r²SCAN gives Al5ZnFe4 (P4/m, no. 83) an average volume per atom of 13 Å³ per atom.